Calculated properties

Compound & Case & Theory & Transition-state Bader charge of the reacting Cu atom [e] & Transition-state Bader charge of the reacting I atom [e] & Transition-state Bader charge of the reacting Hf atom [e] & Transition-state Bader charge of the reacting N atom [e] \\
\hline
bare Cu(111) slab & reaction [I]* + Hf(NMe2)4 → NMe2* + [I]Hf(NMe2)3 (Hf(NMe2)4 = tetrakis(dimethylamido)hafnium) at a full inhibitor layer of iodoethane (bound by EtI → C2H5* + I*; 2.7 per nm²), less one molecule per cell,, surface cell area 1.48 nm² & r2SCAN+rVV10 & 0.22 & -0.52 & 2.31 & -1.09 \\